First-principles data

NaRb2TlF6 [R-3], -2.25% biaxial strain in the (0001) plane, other dimensions held by HSE => calculated E_gap 5.8 eV